{"formula": "amorphous InGaZnO4 of low density (4.75 g/cm³)", "case": "In atom (bonded to 5 O; 3.41 Å from the defect) at an O vacancy with one H 4.1 Å away (charge +1; as H on metal; the missing O was bonded to 2 Ga and 1 Zn; the metals nearest to the vacant site are Zn at 2.0 Å, Ga at 2.5 Å, Ga at 3.3 Å, In at 3.6 Å and In at 3.7 Å)", "xc": "r2SCAN", "remark": "not checked against measurements; a learned potential made the glass; includes a lasting rearrangement of the glass; without the cell's charged background, about 0.2 eV higher per unit of positive charge; with the core hole its sign may differ", "initial-state In 1s binding-energy shift (relative to its element's mean in the defect-free film) [eV]": -0.29, "initial-state In 1s binding-energy shift (relative to the same atom without the defect) [eV]": -0.20}
{"formula": "MoN", "sg": "Pnma, No. 62", "case": "Zn impurity, chemical potentials bounded by the elemental phases or spontaneous vacancy formation, competing compounds not considered", "xc": "PBEsol on r2SCAN geometries", "remark": "not checked against measurements; the perfect host can distort, which makes this less sure; this route is in doubt", "equilibrium activation energy of diffusion as an interstitial, from its most stable site (Mo-rich) [eV]": 7.57, "equilibrium activation energy of diffusion as an interstitial, from its most stable site (N-rich) [eV]": 8.64}
{"formula": "Si(100)-(2×1) surface with every surface dimer terminated by one F per atom", "case": "etch step (*Si)SiF3 + Br(g) → *Si• + SiBrF3(g) (Br• breaking the last Si-Si back bond; once the site has reacted with 2 F2), surface area of 1.18 nm² per cell", "xc": "transition-state theory on rev-vdW-DF2//r2SCAN+rVV10", "remark": "r2SCAN+rVV10 missed its lab check on barriers; a barrierless path may exist; semilocal DFT tends to lower or remove radicals' barriers", "log10 of the rate constant of crossing the barrier in s⁻¹ (from the adsorbed state, 25 °C)": 9.0, "log10 of the rate constant of crossing the barrier in s⁻¹ (from the adsorbed state, 250 °C)": 10.4}
{"formula": "fluorine-passivated α-Al₂O₃(0001) with 10.2 fluorine atoms per nm²", "case": "ligand transfer F* + Hhfac → hfac* + HF, which hands hfac to a top Al atom (originally bonded to 2 O and 2 F), surface area of 1.37 nm² per cell", "xc": "HSE06-D3(BJ)//r2SCAN+rVV10", "remark": "r2SCAN+rVV10 missed its lab check on barriers; a more strongly bound state lies off this path; the starting site has a lower form", "overall barrier (largest rise from any state to a later one, desorption included) [eV]": 0.77}
{"formula": "4H-SiC", "case": "interstitial N atom (Nᵢ), 4H, q = -1", "xc": "r2SCAN", "distance from N to C (the nearest C) [Å]": 1.45, "stretching force constant between N and C (the nearest C) [eV/Å²]": 25.2, "distance from N to Si (the nearest Si) [Å]": 1.64, "stretching force constant between N and Si (the nearest Si) [eV/Å²]": 29.4, "distance from N to Si (the 2nd nearest Si) [Å]": 1.93, "stretching force constant between N and Si (the 2nd nearest Si) [eV/Å²]": 1.2}
{"formula": "vapor-phase conversion of Sn(C₂H₅)₂(CH₃)₂ and Zn(C₂H₅)₂ into Sn(C₂H₅)₃(CH₃) and Zn(C₂H₅)(CH₃) by exchange of ligands", "xc": "ωB97M-V//ωB97X-D3(BJ)", "remark": "not checked against measurements", "activation enthalpy at 298 K (from separated reactants, singlet path) [kJ/mol]": 124.7}
{"formula": "cubic Y₂O₃", "sg": "Ia3̄, No. 206", "case": "Al–Si complex (AlY–SiY), charge state +1, C1 symmetry", "xc": "r2SCAN", "mean distance from Si to 4 O neighbours (for the defect's Si) [Å]": 1.680, "mean distance from Al to 2 O neighbours (for the defect's Al) [Å]": 1.847, "net spin moment [μB]": 0}
{"formula": "non-crystalline SiO₂ with 4.1 surface OH per nm²", "case": "reaction O-H* + O-Ni(acac)* → (O)2Ni* + Hacac (later ligand exchange; following O-H* + Ni(acac)2 → O-Ni(acac)* + Hacac; the grafted Ni is bonded to one O, one OH and one Si of the surface), A = 1.45 nm² per surface cell", "xc": "rev-vdW-DF2//r2SCAN+rVV10", "remark": "r2SCAN+rVV10 missed its lab check on barriers; a second program differs on some of this step's energies; a spin crossing wasn't calculated; a structure isn't fully relaxed; its electronic state is in doubt; one patch of a glass that a learned potential made; the path ends above the lowest product, and the step's own rise may be far lower", "overall barrier (largest rise from any state to a later one, desorption included) [eV]": 3.00}
{"formula": "Al₂O₃ on the cation-terminated In₀.₅Ga₀.₅As(001) surface", "case": "As atom (bonded to 1 Si at 2.52 Å, 1 Ga at 2.59 Å and 2 In at 2.63 to 2.67 Å; bonded to the added Si; 1.9 Å into the In0.5Ga0.5As from the interface) at a Ga dangling bond (backed by two As and one O) with Si in place of the Ga (charge +1; spin moment 1 μB; 0.5 Å into the In0.5Ga0.5As from the interface) in a stack", "xc": "PBEsol ΔSCF on HSE06 geometries", "remark": "atoms' shifts narrowly missed their lab check; one small model of the interface; the alloy is an ordered stand-in; the mean of any spin-split line; the defect has rebonded away from its first site", "core-level As 3d binding-energy shift (relative to the same atom without the defect) [eV]": 0.36}
{"formula": "the reaction Rh(Me-amd)(CO)2* → Rh(CO)2* + Me-amd* on Rh(111) precovered with 7.6 CO per nm²", "case": "1.57 nm² cell, Me-amd: N,N'-dimethylacetamidinate", "xc": "r2SCAN+rVV10//rev-vdW-DF2", "remark": "the same calculation in rev-vdW-DF2 missed its lab check on clean surfaces' barriers; the slab's lower magnetic state isn't used", "activation barrier from the adsorbed reactant [eV]": 0.62}
{"formula": "amorphous Ga-Zn oxide (Ga:Zn = 1:2)", "case": "O atom (neighbours Zn at 1.92 Å (which has 4 O), Zn at 1.97 Å (3 O), Zn at 1.99 Å (4 O), Zn at 2.01 Å (4 O); 3.24 Å from the defect) at an O vacancy holding one H (charge 0; as H on metal; the missing O was bonded to 1 Ga and 3 Zn; nearest metals Ga at 1.7 Å, Zn at 2.0 Å, Zn at 2.8 Å, Zn at 3.1 Å and Ga at 3.5 Å)", "xc": "HSE06 on r2SCAN geometries", "remark": "not checked against measurements; a learned potential made the glass; the structure isn't a minimum in HSE06; it may ionize in a larger cell; this form is never the stable one in HSE06", "isotropic ¹⁷O hyperfine coupling [MHz]": -75.2, "principal ¹⁷O hyperfine value (smallest in size) [MHz]": -69.8, "principal ¹⁷O hyperfine value (middle in size) [MHz]": -70.5, "principal ¹⁷O hyperfine value (largest in size) [MHz]": -85.2}
{"formula": "N(CH₃)₄⁺-assisted Si–Ge cleavage by aqueous OH⁻ in the Si(GeH₃)₃-GeH₃ model of SiGe", "case": "with 3 extra water molecules treated explicitly, 1 mol L⁻¹ preassembled etchant, via an associative pathway", "xc": "r2SCAN-D4/SMD//B3LYP-D4", "remark": "this method missed its lab check", "Gibbs energy of the reactant complex relative to the separated reactants (25 °C) [kJ/mol]": 30.7, "Gibbs energy of the first transition state relative to the separated reactants (Si-O forms, 25 °C) [kJ/mol]": 50.7, "Gibbs energy of the first intermediate relative to the separated reactants (adduct, 25 °C) [kJ/mol]": 39.8, "Gibbs energy of the second intermediate relative to the separated reactants (with the bond broken and a new group on the center, 25 °C) [kJ/mol]": 27.6, "Gibbs energy of the third transition state relative to the separated reactants (H transfer, 25 °C) [kJ/mol]": 23.4, "Gibbs energy of the product complex relative to the separated reactants (25 °C) [kJ/mol]": -39.2}
{"formula": "zinc-blende Si₀.₅Ge₀.₅", "case": "interstitial Mn atom (Mnᵢ), an ordered alloy, charge +1, spin 2, about C3v symmetry, nucleus: Mn with 4 Si at 2.40 to 2.52 Å and 6 Ge at 2.81 to 2.83 Å, part of the defect and with the most spin", "xc": "HSE06", "remark": "transition-metal guests' couplings missed their lab check; the orbital term is left out, and may be large", "principal ⁵⁵Mn hyperfine value (smallest in size) [MHz]": -89.6, "principal ⁵⁵Mn hyperfine value (middle in size) [MHz]": -89.6, "principal ⁵⁵Mn hyperfine value (largest in size) [MHz]": -140, "core-polarization part of the isotropic ⁵⁵Mn hyperfine coupling [MHz]": -229}
{"formula": "a free-standing (101) film of 8 cation layers cut from polar orthorhombic (Pca21) Hf0.5Zr0.5O2", "case": "polar axis c, Hf and Zr in alternate planes, with 1 × (O replaced by 2 Cl) on each face per 37 Å² cell", "xc": "one-shot HSE06 on r2SCAN+rVV10 orbitals and geometries", "remark": "this method missed its lab check; it may have no barrier to the lower form; only metastable; the k-mesh can miss a band edge", "ionisation energy (from the bulk band edge, polarization's positive face) [eV]": 8.48, "ionisation energy (from the bulk band edge, polarization's negative face) [eV]": 10.28}
{"formula": "interstitial Ge in amorphous TiB₂", "case": "atom relaxed after insertion at the largest voids, unweighted mean over sites", "xc": "r2SCAN", "remark": "this method missed its lab check; a learned potential made the glass; other atoms move most in some hops; the glass settled further at some sites; an estimate, as the glass settled further at some sites; some hops end in hardly any well; some hops don't start from their lowest state; single hops understate the barrier to diffusion", "solution energy at the easiest hop's saddle (against bulk Ge) [eV]": 2.98}
{"formula": "polar orthorhombic Hf₀.₅Zr₀.₅O₂ with Sn substituting for 6.25% of the cations", "case": "+2% biaxially strained (111) film, disorder represented by a single Hf₁₅Zr₁₅Sn₂O₆₄ SQS, concerted polarization flip, polar and spacer layers exchanging roles", "xc": "LDA", "remark": "the same calculation in r2SCAN+rVV10 missed its lab check; another path to the same state is lower; real films switch at far lower fields", "intrinsic coercive field from the path's steepest slope (forward) [MV/cm]": 15.5, "intrinsic coercive field from the path's steepest slope (backward) [MV/cm]": 15.6}
{"formula": "In substituted at the Zr position in non-crystalline ZrB₂", "case": "site average", "xc": "r2SCAN", "remark": "not checked against measurements; a learned potential made the glass; some hops end in hardly any well; only 2 sites gave a value; sites were chosen for an easy hop of the host's atom", "barrier to hop into a neighbouring Zr vacancy [eV]": 0.36, "activation energy of the vacancy hop relative to Zr's own (barrier difference less binding) [eV]": -1.25}
{"formula": "a free-standing (111) film of 6 cation layers cut from monoclinic (P21/c) Hf0.5Zr0.5O2", "case": "Hf and Zr in alternate planes, bare, doped with 2 La for Hf and 1 O vacancy per 49 Å² cell, dopants in the outermost cation layer", "xc": "r2SCAN on r2SCAN+rVV10 geometries", "remark": "not checked against measurements", "solution energy (taking up hexagonal La2O3 and giving off monoclinic HfO2) [eV per La]": -0.787, "change on doping in the vacuum-level step (face near the dopants minus far face) [eV]": -0.59}
{"formula": "NiO (100) surface, no adsorbates", "case": "etch step CF3I(g) → CF3 (near the surface, with no covalent bond to it) + I (on 2 Ni) (CF3I breaking its C-I bond), surface area of 1.38 nm² per cell", "xc": "RPBE//r2SCAN+rVV10", "remark": "not checked against measurements; a structure isn't fully relaxed; no Hubbard U", "activation barrier (from the adsorbed state) [eV]": 0.90, "transition-state energy (relative to the separated reactants) [eV]": 1.16, "overall barrier (largest rise from any state to a later one) [eV]": 1.19}
{"formula": "amorphous Ga-Zn-O with Ga:Zn = 2:1", "case": "Ga atom (with a share of the trapped electrons; neighbours O at 1.86, 1.87 and 2.05 Å; nearest metal Zn at 2.40 Å; 2.12 Å from the defect) at an O vacancy with one H 2.5 Å away (charge -1; as H on metal; the missing O was bonded to 2 Ga and 2 Zn; the metals nearest to the vacant site are Zn at 1.6 Å, Ga at 2.1 Å, Ga at 2.2 Å, Zn at 2.4 Å and Ga at 3.6 Å)", "xc": "HSE06 ΔSCF on r2SCAN geometries", "remark": "not checked against measurements; a learned potential made the glass; metals trap two of the electrons; without the cell's charged background, about 0.2 eV higher per unit of positive charge", "core-level Ga 2p binding-energy shift (relative to its element's mean in the defect-free film) [eV]": -1.03}
{"formula": "bixbyite In₂O₃", "case": "Be replacing In (BeIn), charge +1, spin 1, on the In site with 6 O at a mean 2.19 Å, about C1 symmetry, nucleus: In with 6 O at 2.11 to 2.20 Å, 2.17 Å from the atom with the most spin", "xc": "PBEsol on HSE06 geometries", "remark": "a lower, rearranged state exists; the isotropic part lacks core polarization", "isotropic ¹¹⁵In hyperfine coupling a [MHz]": -67.8, "axial ¹¹⁵In hyperfine coupling b (A∥ = a + 2b) [MHz]": -1.39}
{"formula": "Ge4SeS3", "sg": "P-1", "case": "Hf on Ge's site, an ordered alloy, on the 2i site with 3 S neighbours at a mean 2.44 Å", "xc": "r2SCAN+rVV10 with HSE06 band edges", "zero phonon line (hole capture at charge +1) [eV]": 0.83, "relaxation energy (hole capture at charge +1) [eV]": 0.20, "mean phonon energy (hole capture at charge +1) [meV]": 29, "lower bound on the Huang Rhys factor (hole capture at charge +1)": 7.1, "classical barrier to nonradiative capture (hole capture at charge +1) [eV]": 0.47, "emission width at 300 K (hole capture at charge +1) [eV]": 0.25}
{"formula": "initially clean monoclinic WO₃(001) with 0.9 O per nm² each replaced by 2 Cl", "case": "reaction O(surface) + Cl2(g) → 2 Cl(surface) + 1/2 O2(g), surface area of 1.08 nm² per cell", "xc": "RPBE//r2SCAN+rVV10", "remark": "not checked against measurements", "mean reaction energy (from zero up to this coverage) [eV]": 1.13}
{"formula": "an extra O atom in amorphous Hf41Si11N48", "case": "in one cell, at the highest saddle of the easiest endless path, with nearby atoms Si 1.69, Si 1.73, Hf 2.34 Å away", "xc": "r2SCAN", "remark": "a learned potential made the glass; no mode is imaginary here, as the unstable one also moves the host", "vibrational frequency of O in the fixed host (lowest of three modes) [cm⁻¹]": 93, "vibrational frequency of O in the fixed host (middle of three modes) [cm⁻¹]": 440, "vibrational frequency of O in the fixed host (highest of three modes) [cm⁻¹]": 704}
{"formula": "Cu", "sg": "Fm-3m", "case": "cleavage through a sheet of Al on Cu sites in the (111) plane, 6.03 Al per nm² or 1 per 3 primitive cells of the plane, neutral cell, cut between atomic planes 2.06 Å apart", "xc": "r2SCAN", "traction (at a rigid opening of 0.25 Å) [GPa]": 18.1, "traction (at a rigid opening of 0.45 Å) [GPa]": 21.4, "traction (at a rigid opening of 0.65 Å) [GPa]": 20.3, "traction (at a rigid opening of 0.9 Å) [GPa]": 16.7, "traction (at a rigid opening of 1.4 Å) [GPa]": 9.75, "traction (at a rigid opening of 2.2 Å) [GPa]": 3.29}
{"formula": "amorphous In-Zn-O with In:Zn = 1:2", "case": "Zn atom (bonded to 5 O; to 6 O without the defect; 3.41 Å from the defect) at interstitial H (charge -1; as a hydroxyl; nearest metals Zn at 2.2 Å, Zn at 2.4 Å, Zn at 2.5 Å, Zn at 2.5 Å and Zn at 2.6 Å)", "xc": "r2SCAN", "remark": "such values missed their lab check; a learned potential made the glass; it may ionize in a larger cell; metals trap two of the electrons, and in HSE06 such forms are almost never as stable as charge +1; includes a lasting rearrangement of the glass", "quadrupole coupling C_Q of ⁶⁷Zn [MHz]": 18.2, "field-gradient asymmetry η": 0.86}
{"formula": "MoSi₂", "sg": "I4/mmm, No. 139", "case": "off-stoichiometric, +0.2 at.% Si", "xc": "r2SCAN + dilute-defect thermodynamics", "remark": "this method missed its lab check on diffusion in compounds; a lower path may exist; uses lower magnetic states in which it wasn't relaxed; may not be converged with the cell's size", "effective activation energy at 300 °C of diffusion by the Mo vacancy, formation plus migration (in the basal plane) [eV]": 5.85, "effective activation energy at 300 °C of diffusion by the divacancy, formation plus migration (in the basal plane) [eV]": 6.91}
{"formula": "W(110) with 0.9 I/nm² on the terrace", "case": "etch step *W + *I → WI(g) (the W is an adatom, and takes I from the terrace), surface area of 1.13 nm² per cell", "xc": "rev-vdW-DF2//r2SCAN+rVV10", "remark": "not checked against measurements; a higher saddle may lie on the way; the saddle may be that of another motion", "activation barrier [eV]": 0.67, "reverse barrier (from the adsorbed products) [eV]": 0.15}
{"formula": "B diffusion along the Σ13 (431)[1̄11] symmetric tilt grain boundary in bcc Mo", "xc": "RPBE", "remark": "the same calculation in r2SCAN missed its lab check", "segregation energy from its most stable site in bulk Mo (negative if bound) [eV]": -2.35}
{"formula": "reaction Cu(dmap)2* → Cu(CH3N(CH2)CH2CH(CH3)O)(dmap)* + H* on Al/Cu-terminated θ-CuAl2(101)", "case": "dmap: 1-dimethylamino-2-propoxide", "xc": "harmonic transition-state theory on optB88-vdW//rev-vdW-DF2", "remark": "the same calculation in rev-vdW-DF2 missed its lab check on barriers; the surface itself rearranges; it probably has a faster way to split", "log10 of the backward rate constant in s⁻¹ (300 °C, per site at unit coverages)": -2.2}
{"formula": "ZrSiO₄", "sg": "I4₁/amd, No. 141", "case": "P replacing Si (PSi), total spin moment of 1 μB in the -2 charge state and 0 μB in the -3 charge state, with a metastable structure in the -2 charge state", "xc": "r2SCAN", "remark": "it has rearranged away from the named sites; one charge is never the lowest (negative U); such energies were too low in their lab check", "vertical photoionization energy (electron release from charge -3) [eV]": 2.38, "vertical emission energy if radiative (hole capture at charge -3) [eV]": 2.86}
{"formula": "wurtzite AlN containing 8.33 at.% antimony relative to total cations", "case": "zero stress, single Al₄₄Sb₄N₄₈ SQS, lowest-energy unconstrained switching path found, 48 f.u. reversed", "xc": "r2SCAN+rVV10", "remark": "not checked against measurements; may not be the barrier out of the starting state; the saddle is unconfirmed", "switching barrier [meV per formula unit]": 82.5}